Simulation summary

Mn7O12Sn [Pa-3] by r2SCAN+U → formation energy per atom -2.00 eV/atom
BaIn2Mg2N4 [P3m1] by r²SCAN → formation energy per atom -0.49 eV/atom